Calculated properties

DFT (PBEsol) predicts that a Sn atom occupying a Pd lattice site in PdBiSe (P213, No. 198) (1 in 8) has an energy of substitution of 1.0 eV. mBEEF gives a Be atom occupying a Sb lattice site in tetradymite-type Sb2SeTe2 (1 in 14) (remark: doubtful: it includes the strain energy of another functional's geometry) an energy of substitution of 0.2 eV. DFT (PBEsol) predicts that a Cr atom occupying a Mg lattice site in magnesium oxide (Fm-3m, No. 225) (1 in 27) has an energy of substitution of 3.7 eV. SevenNet-0 (machine-learned potential) predicts that a Ni atom occupying a Mn lattice site (site 2 of 2) in Mn6GaGe (P-6m2, No. 187) (1 in 18) has an energy of substitution of -0.4 eV. SOGGA gives a Ga atom occupying an In lattice site (site 1 of 2) in BaIn2O4 (P21/m, No. 11) (1 in 8) (remark: doubtful: it includes the strain energy of another functional's geometry) an energy of substitution of -0.3 eV. HSE06 hybrid DFT gives an As atom occupying a S lattice site (site 1 of 3) in La3CrAlS7 (P63, No. 173) (1 in 14) (remark: doubtful: it includes the strain energy of another functional's geometry) an energy of substitution of 2.7 eV. PBEsol+D3(BJ) gives a Na atom occupying a Li lattice site in lithium indium diphosphate (P21, No. 4) (1 in 6) (remark: doubtful: it includes the strain energy of another functional's geometry) an energy of substitution of 0.1 eV. optB88-vdW gives an Al atom occupying a Sn lattice site (next to 3 S and 3 Se) in Hf2Sn2S5Se3 (P3m1, No. 156) (1 in 6) (remark: doubtful: it includes the strain energy of another functional's geometry) an energy of substitution of -0.9 eV. r2SCAN meta-GGA predicts that a Ga atom occupying a Ti lattice site in SnTiO3 (P-1, No. 2) (1 in 6) (remark: doubtful: it includes the strain energy of another functional's geometry) has an energy of substitution of 5.0 eV. HSE06 hybrid DFT predicts that Mn substituting for Nb in β-Nb2C (P-31m) (1 in 18) has an energy of substitution of 2.0 eV. DFT-LDA predicts that an Al atom occupying a Cd lattice site (site 2 of 3) in Cd3Zn3Se5Te (Cm, No. 8) (1 in 9) (remark: doubtful: it includes the strain energy of another functional's geometry) has an energy of substitution of 0.4 eV. r²SCAN+rVV10 predicts that Cu substituting for Ta in TaS2 (R-3m) (1 in 8) has an energy of substitution of 3.3 eV. r²SCAN+SOC predicts that P substituting for C in Mg2Rh6C (Fm-3m) (1 in 4) has an energy of substitution of -1.2 eV. HSE06 hybrid DFT predicts that a C atom occupying a N lattice site (next to 1 Ti and 5 Zr) in Zr3TiN4 (P-1, No. 2) (1 in 16) (remark: doubtful: it includes the strain energy of another functional's geometry) has an energy of substitution of 1.4 eV. HSE06 hybrid DFT predicts that a Cl atom occupying a S lattice site in Na3VO3S (R3c, No. 161) (1 in 4) (remark: doubtful: it includes the strain energy of another functional's geometry) has an energy of substitution of -0.1 eV. r²SCAN+rVV10 gives a P atom occupying a S lattice site (site 3 of 4) in WSnS4 (P-3m1, No. 164) (1 in 24) an energy of substitution of 1.7 eV.